DFT results

compound & symmetry & case & method & V/N [Å3/atom] \\
\hline
Li2Co3F8 & R-3m & - & rev-vdW-DF2 & 11.5 \\
ordered Sn$_{0.25}$Si$_{0.25}$Ge$_{0.5}$ & P3m1 & P3m1 configuration, 17% heteroatomic pairs & GGA-PBE & 25.8 \\
ZrCrN2 & R-3m & - & MACE-MPA-0 (machine-learned potential) & 10.3 \\
SnC & P3m1 & - & LDA & 16.0 \\